Compound; Symmetry; Method; Result
MgTi8O16; P1; r²SCAN+U; "gap slope with pressure -37.3 meV/GPa; calculated gap slope with log volume 6.13 eV; calculated least direct gap slope with log volume 5.80 eV; log moment slope with log volume -0.35; hydrostatic bulk modulus 164 GPa"
CuC2N8·H2O; C2/c; DFT-r2SCAN; "gap slope with pressure -13.0 meV/GPa; calculated gap slope with log volume 0.41 eV; calculated least direct gap slope with log volume 0.41 eV; log moment slope with log volume 0.00; hydrostatic bulk modulus 31.6 GPa"
CsCaP3O9; Pnma; DFT-r2SCAN; "gap slope with pressure 78.7 meV/GPa; calculated gap slope with log volume -2.54 eV; calculated least direct gap slope with log volume -2.88 eV; hydrostatic bulk modulus 32.3 GPa"
SrAl4Sb2O12; I4/m; DFT-r2SCAN; "gap slope with pressure 45.6 meV/GPa; calculated gap slope with log volume -7.14 eV; calculated least direct gap slope with log volume -7.14 eV; hydrostatic bulk modulus 156 GPa"